gas-phase dissociative electron attachment e⁻ + iPrCpH → C5H5 (SMILES [C]1=CC=CC1) + iPr⁻, parent molecule: 1-isopropylcyclopentadiene
functional: CCSD(T)//ωB97X-D3(BJ)
remark: not checked against measurements
thermodynamic threshold energy at 0 K: 4.71 eV

SiMe3F adsorbed on Ru(0001), with a quarter layer of O in hcp hollows (2×2), coverage 0.99 per nm², intact
functional: rev-vdW-DF2
shortest bond from adsorbate F to surface Ru: 2.30 Å

YMgTl [P6̄2m, No. 189], r2SCAN structure
functional: r2SCAN + Boltzmann transport with a constant relaxation time
remark: this method missed its lab check on Hall coefficients for a constant mean free path; the mean Hall coefficient's sign depends on the scattering that is assumed; so anisotropic that a polycrystal's value can lie far from the mean
ordinary RH at 295 K (H ∥ a, low-field limit, negative if electron-like): -31.8 ×10⁻¹⁰ m³/C
low-field ordinary Hall coefficient RH at 295 K for B ∥ c: 290 ×10⁻¹⁰ m³/C
directional mean of the ordinary Hall coefficient for ωcτ ≪ 1 at 295 K (RH < 0 for electrons): 75.6 ×10⁻¹⁰ m³/C

titanium-doped ZrO₂ in the polar Pca2_1 phase, Ti on 6.25% of cation sites, (001) film at -3% biaxial strain, one quasi-random Zr30Ti2O64 cell, uniform polarization reversal with oxygen crossing the cation planes, through Pbcm
functional: r2SCAN
remark: not checked against measurements
ferroelectric switching barrier: 91.7 meV per formula unit
ΔE(reversed − initial), same dopant site occupancy: 0.1 meV per formula unit
switched charge density along c divided by two (Ps): 63.9 μC/cm²